Simulation summary

AlCr (space group #62), neutral aluminum-on-chromium antisite (next to 10 Al and 4 Cr), supercell of 32 atoms, under aluminum-rich conditions by r2SCAN meta-GGA (remark: doubtful: it includes the strain energy of another functional's geometry) -> formation enthalpy -2.80 eV
BiUTe (space group #129), neutral tellurium monovacancy, 24-atom cell, μi = μi(pure element) by r2SCAN meta-GGA (remark: doubtful: it includes the strain energy of another functional's geometry) -> formation enthalpy 3.57 eV
InSc2N3 (space group #15), neutral scandium monovacancy (site 2 of 2), 36-atom cell, μi = μi(pure element) by HSE06 hybrid DFT (remark: doubtful: it includes the strain energy of another functional's geometry) -> formation enthalpy 11.23 eV
Sn2O3 (space group #12), neutral oxygen monovacancy (site 1 of 3), supercell of 30 atoms, under oxygen-rich conditions by BLYP (remark: doubtful: it includes the strain energy of another functional's geometry) -> formation enthalpy 3.34 eV